Relaxed structures from a DFT study of the reaction O-H* + (O)2AlEt* → (O)3Al* + C2H6 (later ligand exchange; following O-H* + AlEt3 → O-AlEt2* + C2H6 and then O-H* + O-AlEt2* → (O)2AlEt* + C2H6; the grafted Al is bonded to two O and one OH of the surface) on hydroxylated α-Al2O3(0001), with 15.3 bridging OH per nm²

They can include metastable forms and reference structures, such as a clean host or a free molecule. Learned potentials proposed many of the starting structures, and made any amorphous part.

A slab (Al50C2H24O84), relaxed in r2SCAN+rVV10 with the first 35 atoms held:
160
Lattice="12.5758 0 0 -6.2879 10.891 0 0 0 22.5" pbc="T T F"
Al 0.001 0 6
Al 8.085 1.556 6
Al 3.594 3.112 6
Al -0.897 4.668 6
Al 7.187 6.224 6
Al 2.696 7.78 6
Al -1.796 9.335 6
O 11.002 0.59 6.137
O 1.299 1.069 6.137
O 3.871 1.453 6.137
O 6.511 2.146 6.137
O 9.383 2.625 6.137
O -0.621 3.009 6.137
O 2.019 3.702 6.137
O 4.892 4.181 6.137
O 7.464 4.565 6.137
O -2.472 5.258 6.137
O 0.401 5.737 6.137
O 2.972 6.121 6.137
O 5.612 6.814 6.137
O -4.091 7.293 6.137
O -1.519 7.677 6.137
O 1.121 8.369 6.137
O 3.994 8.848 6.137
O 6.565 9.233 6.137
O -3.37 9.925 6.137
O -0.498 10.404 6.137
O 2.074 10.788 6.137
Al 5.39 1.038 7.002
Al 0.899 2.594 7.002
Al 8.984 4.149 7.002
Al 4.492 5.705 7.002
Al 0.001 7.261 7.002
Al -4.49 8.817 7.002
Al 3.594 10.373 7.002
Al 2.694 0.521 7.281
Al 10.782 2.076 7.28
Al 6.288 3.633 7.281
Al 1.797 5.186 7.283
Al -2.695 6.74 7.281
Al 5.39 8.297 7.281
Al 0.9 9.854 7.278
O 4.28 0.065 8.284
O 6.789 0.558 8.283
O 9.601 0.934 8.274
O -0.215 1.621 8.28
O 2.299 2.114 8.277
O 5.105 2.487 8.281
O 7.867 3.178 8.28
O 10.381 3.672 8.278
O 0.613 4.042 8.275
O 3.376 4.734 8.279
O 5.89 5.227 8.277
O 8.697 5.6 8.279
O -1.118 6.292 8.282
O 1.397 6.785 8.278
O 4.207 7.157 8.279
O 6.972 7.844 8.282
O -3.092 8.335 8.28
O -0.288 8.714 8.277
O 2.48 9.401 8.28
O 4.995 9.894 8.279
O -4.773 10.267 8.278
Al 8.092 1.56 9.143
Al -1.797 9.33 9.136
Al 0.007 0.002 9.152
Al 3.589 3.114 9.153
Al -0.896 4.664 9.158
Al 7.186 6.22 9.156
Al 2.698 7.777 9.157
Al 5.385 1.044 9.611
Al 0.895 2.601 9.617
Al 8.979 4.156 9.613
Al 4.485 5.706 9.615
Al -0.006 7.249 9.606
Al -4.499 8.809 9.615
Al 3.607 10.367 9.603
O 8.376 0.134 10.445
O 0.205 5.617 10.448
O 11.186 0.477 10.465
O 1.11 0.966 10.466
O 3.869 1.672 10.466
O 6.693 2.03 10.473
O 9.193 2.523 10.465
O -0.628 3.229 10.467
O 2.202 3.592 10.468
O 4.706 4.074 10.463
O 7.459 4.787 10.465
O -2.294 5.145 10.47
O 2.963 6.344 10.461
O 5.796 6.701 10.467
O 8.304 7.183 10.473
O -1.514 7.911 10.483
O 1.284 8.274 10.455
O 3.798 8.74 10.467
O 6.562 9.455 10.467
O -3.189 9.824 10.456
O -0.675 10.297 10.487
Al 0.948 9.877 11.312
Al 2.686 0.527 11.387
Al 10.779 2.072 11.386
Al 6.284 3.634 11.39
Al 1.784 5.204 11.424
Al -2.682 6.723 11.423
Al 5.38 8.294 11.395
Al 12.548 0.016 11.723
Al 8.06 1.588 11.718
Al 3.568 3.142 11.72
Al -0.935 4.693 11.734
Al 7.161 6.247 11.728
Al 2.661 7.752 11.744
Al -1.851 9.358 11.687
O 6.956 0.405 12.61
H 4.805 0.625 12.637
O 9.593 1.093 12.565
O -0.429 1.536 12.629
O 2.45 1.996 12.608
H 0.317 2.16 12.649
O 5.11 2.645 12.568
O 7.654 3.093 12.633
O 10.521 3.543 12.612
O 0.608 4.205 12.578
O 3.154 4.641 12.624
O 6.037 5.109 12.611
O 8.695 5.765 12.579
O -1.303 6.221 12.608
O 1.513 6.674 12.58
O 4.217 7.315 12.557
O 6.758 7.77 12.628
O -2.967 8.239 12.584
H 7.507 8.389 12.638
O 2.253 9.308 12.601
O 5.126 9.78 12.605
H 3.024 9.901 12.641
O -4.771 10.439 12.571
O -2.205 10.864 12.63
H 8.409 3.707 12.659
H 3.867 5.293 12.698
O -0.313 8.876 12.699
Al 0.011 7.127 13.303
H 7.454 0.123 13.385
H 2.834 1.731 13.447
H -1.653 3.266 13.439
H 6.428 4.832 13.442
H -0.25 9.498 13.434
H 5.491 9.491 13.444
H 9.766 1.363 13.466
H 5.267 2.922 13.47
H 0.895 4.41 13.47
H 8.89 5.968 13.493
H 4.355 7.479 13.489
H -2.749 8.057 13.5
H -4.624 10.717 13.475
C -0.11 7.3 15.262
H -1.782 8.724 15.349
H -2.273 7.03 15.42
H 0.646 8.002 15.637
H 0.144 6.343 15.737
C -1.501 7.738 15.744
H -1.587 7.812 16.833

A slab (Al50H18O84), relaxed in r2SCAN+rVV10 with the first 35 atoms held:
152
Lattice="12.5758 0 0 -6.2879 10.891 0 0 0 22.5" pbc="T T F"
Al 0.001 0 6
Al 8.085 1.556 6
Al 3.594 3.112 6
Al -0.897 4.668 6
Al 7.187 6.224 6
Al 2.696 7.78 6
Al -1.796 9.335 6
O 11.002 0.59 6.137
O 1.299 1.069 6.137
O 3.871 1.453 6.137
O 6.511 2.146 6.137
O 9.383 2.625 6.137
O -0.621 3.009 6.137
O 2.019 3.702 6.137
O 4.892 4.181 6.137
O 7.464 4.565 6.137
O -2.472 5.258 6.137
O 0.401 5.737 6.137
O 2.972 6.121 6.137
O 5.612 6.814 6.137
O -4.091 7.293 6.137
O -1.519 7.677 6.137
O 1.121 8.369 6.137
O 3.994 8.848 6.137
O 6.565 9.233 6.137
O -3.37 9.925 6.137
O -0.498 10.404 6.137
O 2.074 10.788 6.137
Al 5.39 1.038 7.002
Al 0.899 2.594 7.002
Al 8.984 4.149 7.002
Al 4.492 5.705 7.002
Al 0.001 7.261 7.002
Al -4.49 8.817 7.002
Al 3.594 10.373 7.002
Al 2.695 0.522 7.283
Al 10.778 2.073 7.286
Al 6.29 3.631 7.283
Al 1.8 5.181 7.28
Al -2.7 6.742 7.28
Al 5.393 8.298 7.284
Al 0.903 9.86 7.279
O 4.272 0.071 8.276
O 6.787 0.556 8.274
O 9.592 0.924 8.28
O -0.216 1.628 8.282
O 2.295 2.127 8.275
O 5.105 2.492 8.275
O 7.868 3.175 8.28
O 10.38 3.666 8.278
O 0.607 4.065 8.299
O 3.376 4.738 8.277
O 5.893 5.229 8.277
O 8.703 5.6 8.277
O -1.109 6.28 8.28
O 1.402 6.788 8.277
O 4.213 7.158 8.279
O 6.981 7.844 8.281
O -3.072 8.334 8.296
O -0.294 8.709 8.276
O 2.469 9.384 8.293
O 4.989 9.889 8.281
O -4.769 10.266 8.279
Al 0.002 0 9.151
Al 8.082 1.549 9.165
Al 3.594 3.119 9.154
Al -0.923 4.652 9.179
Al 7.194 6.221 9.157
Al 2.717 7.767 9.17
Al -1.795 9.363 9.171
Al 0 7.259 9.484
Al 5.39 1.053 9.612
Al 0.9 2.608 9.625
Al 8.97 4.134 9.617
Al 4.503 5.704 9.618
Al -4.486 8.812 9.62
Al 3.583 10.373 9.624
O 8.343 0.097 10.467
O 11.193 0.476 10.462
O 1.126 0.964 10.451
O 3.867 1.684 10.455
O 6.7 2.032 10.461
O 9.197 2.506 10.461
O -0.617 3.254 10.484
O 2.202 3.609 10.475
O 4.715 4.074 10.459
O 7.46 4.79 10.462
O -2.297 5.126 10.47
O 0.212 5.729 10.538
O 2.986 6.346 10.463
O 5.804 6.712 10.467
O 8.309 7.182 10.474
O -1.447 7.836 10.526
O 1.23 8.23 10.508
O 3.783 8.74 10.487
O 6.57 9.458 10.46
O -3.166 9.795 10.477
O -0.701 10.307 10.454
Al 2.704 0.53 11.388
Al 10.771 2.048 11.422
Al 6.3 3.619 11.39
Al -2.72 6.701 11.431
Al 5.405 8.316 11.407
Al 0.868 9.883 11.424
Al 1.834 5.192 11.468
Al 0.007 0.034 11.719
Al 3.582 3.136 11.721
Al 7.147 6.245 11.731
Al 8.091 1.563 11.75
Al -0.967 4.64 11.791
Al 2.728 7.764 11.766
Al -1.808 9.396 11.782
Al -0.02 7.249 12.113
O 4.062 0.028 12.632
O 6.91 0.464 12.58
O 9.617 1.129 12.606
O -0.393 1.55 12.606
O 2.435 2.014 12.586
H 0.347 2.178 12.65
O 5.117 2.649 12.566
O 7.662 3.094 12.617
O 10.477 3.514 12.614
O 0.612 4.234 12.603
O 3.192 4.636 12.636
O 6.035 5.103 12.614
O 8.676 5.761 12.589
O -1.322 6.203 12.604
O 1.552 6.684 12.589
O 4.267 7.318 12.572
O 6.773 7.777 12.628
O -2.937 8.225 12.618
O -0.275 8.906 12.586
O 2.283 9.311 12.629
O 5.144 9.815 12.584
O -4.747 10.434 12.556
H 9.797 0.181 12.698
H 4.812 0.646 12.659
H 8.426 3.692 12.663
H 3.925 5.268 12.705
H 7.534 8.382 12.657
H 2.777 1.757 13.445
H 6.444 4.815 13.434
H 1.817 9.098 13.442
H 7.081 0.246 13.497
H 5.269 2.925 13.469
H 10.715 3.143 13.467
H 0.789 4.593 13.476
H 8.856 6.003 13.497
H 4.44 7.467 13.5
H -2.545 7.962 13.456
H 5.433 9.574 13.466
H -4.575 10.669 13.467

A slab (Al50H18O84), relaxed in r2SCAN+rVV10 with the first 35 atoms held:
152
Lattice="12.5758 0 0 -6.2879 10.891 0 0 0 22.5" pbc="T T F"
Al 0.001 0 6
Al 8.085 1.556 6
Al 3.594 3.112 6
Al -0.897 4.668 6
Al 7.187 6.224 6
Al 2.696 7.78 6
Al -1.796 9.335 6
O 11.002 0.59 6.137
O 1.299 1.069 6.137
O 3.871 1.453 6.137
O 6.511 2.146 6.137
O 9.383 2.625 6.137
O -0.621 3.009 6.137
O 2.019 3.702 6.137
O 4.892 4.181 6.137
O 7.464 4.565 6.137
O -2.472 5.258 6.137
O 0.401 5.737 6.137
O 2.972 6.121 6.137
O 5.612 6.814 6.137
O -4.091 7.293 6.137
O -1.519 7.677 6.137
O 1.121 8.369 6.137
O 3.994 8.848 6.137
O 6.565 9.233 6.137
O -3.37 9.925 6.137
O -0.498 10.404 6.137
O 2.074 10.788 6.137
Al 5.39 1.038 7.002
Al 0.899 2.594 7.002
Al 8.984 4.149 7.002
Al 4.492 5.705 7.002
Al 0.001 7.261 7.002
Al -4.49 8.817 7.002
Al 3.594 10.373 7.002
Al 2.695 0.521 7.283
Al 10.779 2.073 7.284
Al 6.289 3.631 7.283
Al 1.8 5.182 7.28
Al -2.7 6.743 7.279
Al 5.392 8.298 7.284
Al 0.902 9.859 7.281
O 4.272 0.07 8.276
O 6.787 0.558 8.275
O 9.593 0.926 8.279
O -0.217 1.627 8.283
O 2.294 2.124 8.277
O 5.105 2.491 8.277
O 7.869 3.174 8.283
O 10.38 3.666 8.278
O 0.607 4.062 8.295
O 3.376 4.736 8.276
O 5.894 5.227 8.277
O 8.702 5.6 8.277
O -1.11 6.281 8.277
O 1.401 6.789 8.279
O 4.213 7.155 8.277
O 6.979 7.844 8.28
O -3.075 8.335 8.294
O -0.292 8.71 8.276
O 2.468 9.386 8.297
O 4.99 9.892 8.278
O -4.77 10.267 8.279
Al 0.001 -0.001 9.152
Al 8.082 1.548 9.162
Al 3.593 3.118 9.154
Al -0.919 4.656 9.17
Al 7.192 6.221 9.155
Al 2.718 7.765 9.176
Al -1.793 9.36 9.173
Al -0.001 7.26 9.497
Al 5.386 1.05 9.614
Al 0.901 2.605 9.622
Al 8.97 4.138 9.615
Al 4.499 5.703 9.616
Al -4.486 8.814 9.619
Al 3.581 10.37 9.623
O 8.348 0.118 10.467
O 11.187 0.476 10.465
O 1.113 0.965 10.46
O 3.862 1.684 10.456
O 6.696 2.036 10.468
O 9.198 2.512 10.47
O -0.618 3.249 10.479
O 2.2 3.607 10.473
O 4.712 4.073 10.459
O 7.461 4.787 10.465
O -2.296 5.128 10.467
O 0.209 5.709 10.52
O 2.985 6.346 10.462
O 5.806 6.705 10.464
O 8.308 7.182 10.471
O -1.459 7.844 10.513
O 1.228 8.228 10.519
O 3.798 8.733 10.47
O 6.568 9.456 10.46
O -3.171 9.8 10.476
O -0.698 10.311 10.456
Al 2.694 0.53 11.389
Al 10.777 2.06 11.397
Al 6.29 3.626 11.393
Al -2.716 6.711 11.423
Al 5.405 8.301 11.396
Al 0.878 9.882 11.447
Al 1.833 5.194 11.457
Al 12.561 0.022 11.725
Al 8.062 1.572 11.743
Al 3.575 3.134 11.723
Al 7.154 6.24 11.729
Al -0.955 4.661 11.766
Al 2.718 7.774 11.782
Al -1.808 9.403 11.776
Al -0.009 7.273 12.176
O 4.05 0.028 12.633
O 6.916 0.464 12.605
O 9.608 1.083 12.562
O -0.419 1.542 12.624
O 2.425 2.014 12.589
O 5.113 2.65 12.564
O 7.661 3.099 12.63
O 10.508 3.526 12.63
O 0.608 4.233 12.601
O 3.187 4.635 12.633
O 6.035 5.106 12.611
O 8.685 5.757 12.585
O -1.317 6.213 12.6
O 1.555 6.673 12.588
O 4.264 7.312 12.568
O 6.78 7.77 12.625
O -2.941 8.229 12.611
H 7.541 8.374 12.646
O -0.284 8.925 12.586
O 2.293 9.328 12.603
O 5.145 9.782 12.599
H 3.037 9.952 12.628
O -4.762 10.436 12.559
H 4.805 0.64 12.672
H 0.332 2.159 12.665
H 8.414 3.713 12.659
H 3.915 5.272 12.704
H 2.774 1.753 13.444
H 6.427 4.823 13.44
H 5.499 9.5 13.445
H 7.143 0.111 13.469
H 9.775 1.287 13.482
H 5.271 2.902 13.473
H -1.678 3.239 13.46
H 0.798 4.613 13.463
H 8.862 6.01 13.491
H 4.411 7.476 13.498
H -2.558 7.979 13.456
H -4.578 10.662 13.47
